Computed values

Within DFT-r2SCAN, Co2ZnIn5 (P42/m, #84) is found to have a quadrupole coupling size (Zn) of 31.4 MHz and a highest NQR line (Zn) of 9.38 MHz.
CaCu5Al2 (Immm) was studied in DFT-r2SCAN, where its quadrupole coupling size (Al) equals 8.18 MHz and its highest NQR line (Al) equals 2.37 MHz.
Mg6PdGa2 (P-62m, #189) was studied in DFT-r2SCAN, where its quadrupole coupling size (Ga) equals 32.7 MHz and its highest NQR line (Ga) equals 16.3 MHz.
La2CdO2S2 (P42/nmc, #137) was studied in DFT-r2SCAN, where its quadrupole coupling size (S) equals 11.9 MHz and its highest NQR line (S) equals 6.36 MHz.
Cs2PtBr3Cl (Amm2) was studied in r²SCAN+rVV10, where its quadrupole coupling size (Cl) equals 37.9 MHz and its highest NQR line (Cl) equals 19.0 MHz.
Within DFT-r2SCAN, K2BaCr2O8 (R-3m, #166) is found to have a quadrupole coupling size (Ba) of 113 MHz, a highest NQR line (Ba) of 56.6 MHz, a field gradient Vzz (Cr) of 0.37 ×10²¹ V/m², a field gradient's asymmetry (Cr) of 0.00, a quadrupole coupling size (Cr) of 1.36 MHz and a highest NQR line (Cr) of 0.678 MHz.
Within DFT-r2SCAN, CaLaMg2Ge2 (P-3m1) is found to have a quadrupole coupling size (La) of 8.95 MHz, a highest NQR line (La) of 1.92 MHz, a field gradient Vzz (Mg) of 2.27 ×10²¹ V/m², a field gradient's asymmetry (Mg) of 0.00, a quadrupole coupling size (Mg) of 10.9 MHz and a highest NQR line (Mg) of 3.28 MHz.
Within DFT-r2SCAN, HfZrPd4Al2 (P-6m2) is found to have a quadrupole coupling size (Zr) of 32.3 MHz, a highest NQR line (Zr) of 9.68 MHz, a field gradient Vzz (Al) of 3.95 ×10²¹ V/m², a field gradient's asymmetry (Al) of 0.00, a quadrupole coupling size (Al) of 14.0 MHz and a highest NQR line (Al) of 4.20 MHz.
Within DFT-r2SCAN, HfPd9Sb2 (P4/mmm) is found to have a quadrupole coupling size (Sb) of 44.0 MHz and a highest NQR line (Sb) of 13.2 MHz.
KMgHgCl5 (C2/c, #15) was studied in r²SCAN+rVV10, where its quadrupole coupling size (Mg) equals 4.60 MHz and its highest NQR line (Mg) equals 1.27 MHz.
LaMg2Al9 (R-3m, #166) was studied in DFT-r2SCAN, where its quadrupole coupling size (Mg) equals 1.09 MHz and its highest NQR line (Mg) equals 0.326 MHz.
Within DFT-r2SCAN, MgHf2Ti3N6 (C2/m, #12) is found to have a quadrupole coupling size (Hf) of 80.9 MHz and a highest NQR line (Hf) of 16.6 MHz.
TaVPd (P4/nmm, #129) was studied in DFT-r2SCAN, where its quadrupole coupling size (V) equals 1.72 MHz, its highest NQR line (V) equals 0.368 MHz, its field gradient Vzz (Pd) equals -9.67 ×10²¹ V/m², its field gradient's asymmetry (Pd) equals 0.00, its quadrupole coupling size (Pd) equals 154 MHz and its highest NQR line (Pd) equals 46.3 MHz.
Mn2V2O7 (P21/c, #14) was studied in r²SCAN+U, where its quadrupole coupling size (V) equals 6.61 MHz and its highest NQR line (V) equals 1.36 MHz.
Within DFT-r2SCAN, TiCu2Al3 (Cmmm, #65) is found to have a quadrupole coupling size (Cu) of 8.04 MHz and a highest NQR line (Cu) of 4.09 MHz.
La2MgSnO6 (R-3, #148) was studied in DFT-r2SCAN, where its quadrupole coupling size (Mg) equals 2.05 MHz, its highest NQR line (Mg) equals 0.614 MHz, its field gradient Vzz (Sn) equals 1.83 ×10²¹ V/m², its field gradient's asymmetry (Sn) equals 0.00, its field gradient Vzz (O) equals 3.88 ×10²¹ V/m² and its field gradient's asymmetry (O) equals 0.59.
Within DFT-r2SCAN, TaH (Cccm, #66) is found to have a quadrupole coupling size (H) of 0.028 MHz and a highest NQR line (H) of 0.022 MHz.
Mg2ZnAl3 (R-3m) was studied in DFT-r2SCAN, where its quadrupole coupling size (Zn) equals 5.84 MHz, its highest NQR line (Zn) equals 1.75 MHz, its field gradient Vzz (Al) equals -0.38 ×10²¹ V/m², its field gradient's asymmetry (Al) equals 0.29, its quadrupole coupling size (Al) equals 1.33 MHz and its highest NQR line (Al) equals 0.394 MHz.
Within DFT-r2SCAN, ReAlSi (P4/nmm) is found to have a quadrupole coupling size (Al) of 4.17 MHz, a highest NQR line (Al) of 1.25 MHz, a field gradient Vzz (Si) of -1.98 ×10²¹ V/m² and a field gradient's asymmetry (Si) of 0.00.
PrPdSb (P63/mmc) was studied in DFT-r2SCAN, where its quadrupole coupling size (Sb) equals 103 MHz and its highest NQR line (Sb) equals 31.0 MHz.
ZrTiSbP (P63mc, #186) was studied in DFT-r2SCAN, where its quadrupole coupling size (Ti) equals 7.28 MHz, its highest NQR line (Ti) equals 1.56 MHz, its field gradient Vzz (Sb) equals -6.77 ×10²¹ V/m², its field gradient's asymmetry (Sb) equals 0.00, its quadrupole coupling size (Sb) equals 88.9 MHz and its highest NQR line (Sb) equals 26.7 MHz.
Within DFT-r2SCAN, Ba2Pd4Sn3As (P-4m2) is found to have a quadrupole coupling size (As) of 92.0 MHz and a highest NQR line (As) of 46.0 MHz.
Within DFT-r2SCAN, GdB2C2 (P4/mbm) is found to have a quadrupole coupling size (B) of 1.48 MHz, a highest NQR line (B) of 0.747 MHz, a field gradient Vzz (C) of 1.96 ×10²¹ V/m² and a field gradient's asymmetry (C) of 0.16.
Within DFT-r2SCAN, ZrCu2 (P6/mmm) is found to have a quadrupole coupling size (Cu) of 31.1 MHz and a highest NQR line (Cu) of 15.6 MHz.